Computed values

a-SiO₂/a-InGaZnO₄ stack, Ga atom (bonded to 4 O at 1.80 to 1.92 Å; 4.8 Å from the defect's centre; 3.7 Å into the amorphous InGaZnO4 from the interface) at an O vacancy with added N (charge +5; 0.5 Å into the amorphous InGaZnO4 from the interface) in a stack / DFT-HSE06 (remark: one small model of the interface; includes a wider rearrangement of the stack; an unsure alignment; atoms move off their sites; the passivant doesn't stay bonded at the defect) / q_IAO(Ga) in the ground state: 1.10 e